According to LAK, Hf2SnSiO8 [I-4m2] (-4.5% biaxial strain in the (110) plane, other dimensions held) has an electron band mass of 0.61 m₀.
According to RPBE, c-ZrO2 (P = 3 GPa) has an electron band mass of 0.79 m₀.